harmonic transition-state theory on RPBE//rev-vdW-DF2 run on reaction Cu(hfac)(cod)* → Cu(cyclo[CH2CH2CHCHCH2CHCHCH])(hfac)* + H* on Al-terminated θ-CuAl2(001) precovered with 21.9 Cu per nm², 1.83 nm² cell, cod: 1,5-cyclooctadiene, hfac: hexafluoroacetylacetonate (remark: the barrier may be far too high, as the path may not begin at the reactant's lowest pose; counts from the reactant's rearranged layer; the top may be too high, as its layer is in a higher form than the reactant's; the layer is metastable; may be too fast, as any rise to the separated fragments isn't counted) finished: log10 of the reactive uptake coefficient per gas-surface collision at T = 300 °C = -14.8
r²SCAN+rVV10 run on O vacancy near the interface of SiO2 on polar 4H-SiC surfaces, 2.6 Å into the amorphous SiO2 from interface 2, the C face, (000-1), of 4H-SiC against SiO2, total charge 0, reaction: Si-Si + H2 → Si-H + H-Si (remark: one path at one site in one model; not checked against measurements) finished: formation energy of the initial state from the neutral site and gas-phase H2 = -0.06 eV, apparent activation energy relative to the separated neutral site and gas-phase H2 = 1.97 eV, final-state energy on the reaction path, measured from the unreacted neutral site and isolated H2 = -1.31 eV
HSE run on corundum (Al2O3), Si substitutional on Al paired with a Si substitutional on Al, charge +1, spin 1/2, about C1 symmetry, nucleus: Si with 3 O at 1.70 to 1.73 Å, part of the defect and with the most spin (remark: this charge is never the stable one; the isotropic part lacks core polarization) finished: smallest-magnitude principal value of the ²⁹Si hyperfine tensor = -2337 MHz, ²⁹Si principal hyperfine coupling constant (intermediate in magnitude) = -2339 MHz, ²⁹Si A-tensor eigenvalue of greatest magnitude = -2485 MHz
r²SCAN-D4/SMD//B3LYP-D4 run on the aqueous cleavage of the Si-O bond of Si(OH)3-OSi(OH)3 (a cluster model of SiO2) by HF, 3 further explicit waters, etchant at 1 mol/L, associative path (remark: this method missed its lab check) finished: ΔGRC relative to isolated reactants (T = 25 °C) = 1.7 kJ mol⁻¹
LAK on r²SCAN geometries run on amorphous Ga-Zn oxide (Ga:Zn = 1:1), O atom (bonded to 4 Zn; 2.92 Å from the defect) at interstitial H (charge -1; as a hydroxyl; nearest metals Zn at 2.3 Å, Zn at 2.4 Å, Ga at 2.6 Å, Zn at 2.9 Å and Ga at 2.9 Å) (remark: such values missed their lab check; a learned potential made the glass; metals trap two of the electrons; includes a lasting rearrangement of the glass) finished: oxygen-17 quadrupolar coupling C_Q = -1.62 MHz
PBEsol on HSE06 geometries run on monoclinic HfO2 (P2_1/c), Nb substitutional on Hf paired with a S substitutional on O, charge -1, spin 1, on the O site with 3 Hf at a mean 2.08 Å, about C1 symmetry, nucleus: Hf with 6 O at 2.03 to 2.26 Å and 1 S at 2.53 Å, 3.48 Å from the atom with the most spin finished: spin density integrated over the atom's Voronoi cell = 0.015 electrons
HSE06 on r²SCAN geometries run on a-InGaZnO (In:Ga:Zn = 1:2:1), O atom (bonded to 1 In, 1 Ga and 1 Zn; 2.68 Å from the defect) at an O vacancy (charge +2; the missing O was bonded to 1 In, 1 Ga and 1 Zn; nearest metals In at 2.1 Å, Zn at 2.3 Å, Ga at 2.6 Å, Ga at 3.7 Å and Ga at 3.9 Å) (remark: such values missed their lab check; a learned potential made the glass) finished: oxygen-17 quadrupolar coupling C_Q = 5.50 MHz
r²SCAN run on amorphous In-Ga oxide (In:Ga = 2:1), In atom (neighbours O at 2.04, 2.10, 2.11 and 2.14 Å; nearest metal Ga at 3.38 Å; 4.35 Å from the defect) at an O vacancy (charge +1; the missing O was bonded to 2 In and 1 Ga; nearest metals In at 2.0 Å, Ga at 2.0 Å, In at 2.0 Å, In at 3.5 Å and In at 3.9 Å) (remark: not checked against measurements; a learned potential made the glass; the structure isn't a minimum in HSE06; it may ionize in a larger cell; this method's Ga and In couplings were 30 to 70% too small in two measured radicals; the isotropic part lacks core polarization; this form is never the stable one in HSE06) finished: ¹¹⁵In isotropic hyperfine coupling constant = 125 MHz, principal value of A(¹¹⁵In) with the smallest magnitude = 123 MHz, ¹¹⁵In HFCC (intermediate-magnitude principal component) = 124 MHz, ¹¹⁵In hyperfine interaction along the principal axis of strongest coupling = 127 MHz
HSE06 + transition-state theory with r²SCAN prefactors run on Cl on O's site in amorphous Ga-Zn oxide (Ga:Zn = 1:2), mean over sites (remark: a learned potential made the glass; not checked against measurements; a lower hop is often missed; one hop doesn't show how mobile it is) finished: log10 of the Cl hopping rate in s⁻¹ over the lowest barrier, charge state +1, at 100 °C = -11.5, log10 of the Cl hopping rate in s⁻¹ over the lowest barrier, charge state +1, at 250 °C = -4.3, log10 of the Cl hopping rate in s⁻¹ over the lowest barrier, charge state +1, at 400 °C = -0.4
r²SCAN run on amorphous GaZnO_x (Ga/Zn = 1/5), O atom (bonded to 1 Ga and 2 Zn; 3.12 Å from the defect) at an O vacancy (charge +2; the missing O was bonded to 1 Ga and 3 Zn; nearest metals Ga at 2.0 Å, Zn at 2.1 Å, Zn at 2.6 Å, Zn at 2.7 Å and Ga at 3.2 Å) (remark: not checked against measurements; a learned potential made the glass; without the cell's charged background, about 0.2 eV higher per unit of positive charge; with the core hole its sign may differ) finished: O 1s BE shift (initial state only) vs. mean O BE of the defect-free film = 0.55 eV, initial-state chemical shift of the O 1s XPS binding energy from the same atom's defect-free value = 0.48 eV
harmonic transition-state theory on r²SCAN+rVV10//rev-vdW-DF2 run on reaction Ru(EtCp)(dmpd)* → Ru(EtCp)* + dmpd* on Ru(10-15) precovered with 5.9 NH per nm², 1.69 nm² cell, dmpd: 2,4-dimethylpentadienyl (remark: the same calculation in rev-vdW-DF2 missed its lab check on clean surfaces' barriers; the layer rearranges into a higher form than its reference, and a lower one may exist; the search may have missed a lower arrangement of the layer; may be too fast, as any rise to the separated fragments isn't counted) finished: decadic logarithm of the forward rate coefficient in s⁻¹ at 200 °C = 4.7, decadic logarithm of the forward rate coefficient in s⁻¹ at 300 °C = 6.1, decadic logarithm of the forward rate coefficient in s⁻¹ at 400 °C = 7.2, log10 of the unblocked reaction probability per gas-surface encounter at 300 °C (no blocking by the layer) = 0.0
a mean-field microkinetic model on optB88-vdW//rev-vdW-DF2 (worse than guessing on published processes) run on thermal ALD of Cu on Cu(111) from [Cu(Me-amd)]2, then B2H6, doses: 10 Pa for 2 s then 100 Pa for 10 s, with 5 s purges, Me-amd: N,N'-dimethylacetamidinate (remark: this model missed its lab check; the precursor already loosens a ligand as it lands; the model has no sink for the precursor's carbon, so any that stays limits growth; unlimited, CVD-like growth from an endless supply of gas, with solid B favoured) finished: net areal density of Cu atoms added per cycle at 200 °C = 35 atoms/nm², net areal density of Cu atoms added per cycle at 400 °C = 160000 atoms/nm²
PBEsol ΔSCF on r²SCAN geometries run on monoclinic HfO2(010) sandwiched between TiN(001) electrodes, added Si atom (bonded to 4 O at 1.61 to 1.68 Å; 3.1 Å into the monoclinic HfO2(010) from the electrode's outer plane) at Si on Hf's site (3.1 Å into the monoclinic HfO2(010) from the electrode's outer plane) in a stack (remark: atoms' shifts narrowly missed their lab check; one small model of the interface; the stack has a lower, rebuilt form; includes a wider rearrangement of the stack; the oxide's binding energies are probably too high) finished: Si 2p CEBE (zero at EF, scale calibrated to one measured line) = 103.32 eV
r²SCAN+rVV10//rev-vdW-DF2 run on elementary step SiCl3OC(CH3)(CHC(CH3)(O))(ads) → SiCl2OC(CH3)(CHC(CH3)(O))(ads) + Cl(ads) on ScSi(010) with Sc/Si termination, indexed with axes c < a < b (remark: the same calculation in rev-vdW-DF2 missed its lab check; it probably has a faster way to split) finished: apparent activation energy relative to the gas-phase reactant = -3.25 eV
optB88-vdW//rev-vdW-DF2 run on decomposition HCOOH* → HCO* + OH* at 1.6 (Cp) nm⁻² precoverage on Ir(211), surface cell area 1.82 nm² (remark: not checked against measurements) finished: energy change of the surface reaction, each species adsorbed on its own = -0.79 eV
r²SCAN+rVV10 run on Cl-terminated rutile TiO2(110) with terminal and bridging chlorine coverages of 2.6 and 2.6 nm⁻², respectively, etch step *TiCl2 + HCl(g) → *TiCl2-Cl + H (on 1 O), where Cl is shared with Ti (HCl splitting its H-Cl bond), site with one Ti having initial d(Ti–O) = 1.83, 1.84, 1.96, 2.01 Å and d(Ti–Cl) = 2.47, 2.50 Å, cell area 1.15 nm² (remark: includes the strain of a crowded layer; other bonds change too; sensitive to the slab's thickness; the product isn't quite the equation's) finished: zero-point energy correction to the reaction energy, from separated reactants to product = 0.18 eV
HSE06 + transition-state theory with r²SCAN prefactors run on O interstitial in an amorphous In-Zn mixed oxide (In:Zn = 1:3 by moles of metal), averaged over sites (remark: a learned potential made the glass; not checked against measurements; it may sooner change its charge at most sites; a lower hop is often missed) finished: decimal logarithm of the lowest-barrier hop rate per second for the O–O dimer bond shifting to another pair of O, charge 0, at 100 °C = -6.2, decimal logarithm of the lowest-barrier hop rate per second for the O–O dimer bond shifting to another pair of O, charge 0, at 250 °C = -0.7, decimal logarithm of the lowest-barrier hop rate per second for the O–O dimer bond shifting to another pair of O, charge 0, at 400 °C = 2.4
G0W0@ωB97X-D3(BJ)//ωB97X-D3(BJ) run on gaseous BMe2(AsH3), name: (arsine)dimethylboron (remark: not checked against measurements) finished: binding energy of the occupied level numbered 7 from the HOMO, degenerate sets counted once = 13.5 eV, binding energy of the occupied level numbered 8 from the HOMO, degenerate sets counted once = 13.7 eV, binding energy of the occupied level numbered 9 from the HOMO, degenerate sets counted once = 14.1 eV, binding energy of the occupied level numbered 10 from the HOMO, degenerate sets counted once = 14.4 eV, binding energy of the occupied level numbered 11 from the HOMO, degenerate sets counted once = 14.9 eV, binding energy of the occupied level numbered 12 from the HOMO, degenerate sets counted once = 15.4 eV
RPBE//rev-vdW-DF2 run on loss of one H atom from adsorbed CHOH to the Al/Ru-terminated RuAl(110) surface, leaving COH* and H* (remark: not checked against measurements) finished: energy change of the surface reaction, each species adsorbed on its own = -0.79 eV
r²SCAN run on intermetallic NbAl3 (I4/mmm), Ti substitutional on Nb, chemical-potential range limited by precipitation of the pure elements or by vacancies forming spontaneously, without other compounds as competing phases (remark: not checked against measurements) finished: dissolution energy of Ti from bulk Ti (Nb-rich) = 0.27 eV, dissolution energy of Ti from bulk Ti (Al-rich) = -1.65 eV
rev-vdW-DF2 with HSE06 band edges run on rhombohedral YOF, Re substitutional on Y, each chemical potential set to the energy per atom of the pure element (remark: not checked against measurements) finished: defect formation energy with EF halfway between the VBM and CBM = 9.11 eV, favored charge state for the Fermi level at the gap center = 2 e
RPBE at r²SCAN's lattice run on indium phosphide InP, P antisite on the In site paired with the In vacancy, q = -1, point group Cs (remark: further local modes may be missing) finished: d(P–P) (shortest at the defect, 64-site supercell, one k-point) = 2.204 Å
RPBE run on zirconium diffusion along the CSL heterointerface of Cu(111) and β-phase Si3N4(0001), 9:1 lattice match, 0° rotation, strains of -0.3% and -0.3% in Si3N4 (remark: the same calculation in r2SCAN missed its lab check; an idealized interface; may depend on the cell's width) finished: energy of substitutional Zr paired with an Cu-site vacancy, relative to the lowest-energy Zr state there = 0.00 eV
DD-PBE0 run on substitutional N on the O site in amorphous Ga-Zn-O (Ga:Zn = 2:1), mean over sites, Fermi level at the conduction band minimum, against ½N2 and ½O2 (remark: a learned potential made the glass; not checked against measurements, and a related check on crystals missed) finished: E_f (q = +1) = 6.73 eV, E_f (q = -1) = 2.70 eV
r²SCAN+rVV10 run on Mg:ZrO2, monoclinic P21/c, with Mg on 3.12% of cation sites, compensating V_O on 1.56% and uncompensated V_O on 1.56% of O sites, zero pressure, one Zr31MgO62 SQS (remark: not checked against measurements) finished: energy relative to the polar o-phase (Pca2_1) = -27.2 meV per formula unit
GGA-PBEsol run on tetragonal rutile SnO2, interstitial Ca, in the lowest-lying minimum on its diffusion path (remark: not checked against measurements) finished: relaxation volume in charge state +2 with the Fermi level at the valence band maximum = 16.1 Å³, V_rel (q = +2, EF = CBM) = 33.2 Å³
r²SCAN run on bixbyite In2O3 (Ia-3), Ga substitutional on In paired with a N substitutional on O, charge +2, C1 symmetry, atom: the defect's N, with 1 O, 1 Ga and 1 In as neighbours finished: ωE (stiffest axis, all other atoms clamped) = 783 cm^-1, ν̃_E (intermediate-stiffness axis, all other atoms fixed) = 571 cm^-1, ν̃_E (softest axis, all other atoms fixed) = 275 cm^-1
r²SCAN+rVV10 run on (Ca, Zr) co-substituted perovskite BaTiO3 (2 Ca on Ba sites and 2 Zr on Ti sites per 8 formula units), one SQS supercell relaxed to zero stress, Cm symmetry (remark: not checked against measurements; its symmetry isn't settled) finished: average bond length dav of Zr = 2.074 Å, smallest nearest-neighbor distance around Zr = 2.026 Å, effective CN of Zr atoms = 6, maximum Zr displacement from the ideal position = 0.09 Å, maximum O displacement from the ideal position = 0.12 Å
harmonic transition-state theory on optB88-vdW//rev-vdW-DF2 run on elementary step H2O* → OH* + H* on (CH3)3CN-covered Mo(321) with 3.0 preadsorbed (CH3)3CN per nm², surface cell area 1.67 nm² (remark: the same calculation in rev-vdW-DF2 missed its lab check on clean surfaces' barriers; the layer rearranges into a lower form than its reference; the layer has a lower arrangement that the search missed; counts from the reactant's rearranged layer; the top may be too high, as its layer is in a higher form than the reactant's; the search may have missed a lower arrangement of the layer) finished: decadic logarithm of the forward rate coefficient in s⁻¹ at 200 °C = 10.0, decadic logarithm of the forward rate coefficient in s⁻¹ at 300 °C = 10.5, decadic logarithm of the forward rate coefficient in s⁻¹ at 400 °C = 10.8
r²SCAN run on a-InGaZnO (In:Ga:Zn = 3:2:1), In atom (with a share of the trapped electrons; neighbours O at 2.10, 2.28 and 2.33 Å; H at 1.86 Å; nearest metal Ga at 2.60 Å; 1.84 Å from the defect) at an O vacancy with one H 2.3 Å away (charge -1; as H on metal; the missing O was bonded to 2 In and 2 Ga; the metals nearest to the vacant site are In at 1.8 Å, Ga at 2.2 Å, In at 2.4 Å, Ga at 2.4 Å and In at 2.8 Å) (remark: not checked against measurements; a learned potential made the glass; metals trap two of the electrons, and in HSE06 such forms are almost never as stable as charge +1; without the cell's charged background, about 0.2 eV higher per unit of positive charge; with the core hole its sign may differ) finished: In 1s BE shift (initial state only) vs. mean In BE of the defect-free film = 0.29 eV, initial-state chemical shift of the In 1s XPS binding energy from the same atom's defect-free value = 0.42 eV
r²SCAN+rVV10 with HSE06 band edges run on ordered AlSb0.75As0.25 (P-43m), Rh substitutional on Al, ordered alloy, under the most favorable growth conditions for the defect, Δμ_Rh = -1.83 eV and Δμ_Al = -0.48 eV relative to the elemental phases (remark: a lower state may be missing; not checked against measurements) finished: charge-state +1 formation energy (EF at the VB maximum) = 2.65 eV, charge-state 0 formation energy (EF at the VB maximum) = 3.14 eV, defect formation energy with EF halfway between the VBM and CBM = 3.14 eV
harmonic transition-state theory on optB88-vdW//rev-vdW-DF2 run on the reaction Rh(hfac)(CO)2* + O* → Rh(CO)2* + CF3C(O)2CHC(CF3)O* on Rh(100), hfac: hexafluoroacetylacetonate (remark: the same calculation in rev-vdW-DF2 missed its lab check on barriers; only an estimate, as no saddle converged) finished: 200 °C forward rate constant per site at unit coverages, log10(k/s⁻¹) = 1.0, 300 °C forward rate constant per site at unit coverages, log10(k/s⁻¹) = 3.1, 400 °C forward rate constant per site at unit coverages, log10(k/s⁻¹) = 4.6, log10 of the reverse rate constant in s⁻¹ at 300 °C, per site at unit coverages = 10.3